Computed values

| compound | space group | case | method | remark | local spin population from Voronoi analysis [electrons] |
|---|---|---|---|---|---|
| HfO2 | Pca21 | Sr on Hf's site next to Ta on Hf's site, charge -2, spin 1/2, about C1 symmetry, nucleus: Sr with 8 O at 2.27 to 3.05 Å, part of the defect, 3.7 Å from the atom with the most spin | HSE06 | the electron may be partly the host's own | 0.000 |